Simulation summary

formula & symmetry & case & functional & result & measured \\
\hline
vacancy-ordered double perovskite thallium zirconium chloride & - & - & r²SCAN+rVV10 & ρ 4.85 g cm⁻³; ΔE vs. competing phases -81 meV atom⁻¹; crystal binding energy relative to isolated atoms 3.88 eV per atom & density 4.65 g/cm³ \\
Na4MgHgF8 & P-1 & - & r²SCAN+rVV10 & ρ 4.14 g cm⁻³; ΔE vs. competing phases 52 meV atom⁻¹; crystal binding energy relative to isolated atoms 3.86 eV per atom & - \\
HfBa$_3$Li$_2$Si$_3$ & Pmmn & (001) surface & r²SCAN+rVV10 & E$_{vac}$ − E$_F$ 1.75 eV & - \\
+1.5% strained surface of H$_3$CO–Si–O–Si(NH)–OH dimers & - & - & r²SCAN ΔSCF with a full core hole & shift of the oxygen 1s core level -0.05 eV; Si(2p) core-electron binding energy shift at the left atom 1.57 eV; Si 2p chemical shift for the right-hand atom 1.69 eV & - \\
BaPaRhIr & P21/m & - & DFT (r2SCAN) & volume per atom 25.0 Å³ per atom & - \\
NV⁻ defect with cap-site Ge in 0.57% ¹³C diamond strained by (+2%, +1%, 0%) & - & - & r²SCAN hyperfine tensors in a cluster-correlation expansion & free-induction decay time T$_2$* 3.12 µs; spin-echo decoherence time T2 1.75 ms & - \\
ZnYKTe$_3$ & Cmcm & - & hybrid DFT (HSE06) & calculated VBM–CBM gap 2.07 eV & - \\
YBi2O2Cl5 & Cmcm & - & HSE06+D3 & calculated E$_g$ (direct) 3.52 eV; ρ 5.42 g cm⁻³; ΔE vs. competing phases 94 meV atom⁻¹ & - \\